* Ga2HgSe2(010) in #12, 3.7-Å-thick slab: r²SCAN (remark: doubtful: it includes the strain energy of another functional's geometry) surface energy σ 0.4 J m⁻²